Calculated properties

1. LaYGa2Al2 in P-3m1: HSEsol DOS near E_F (about ±0.4 eV) 0.425 states/eV per atom
2. NbMoRuC in P-6m2: PBEsol volume 13 Å3/atom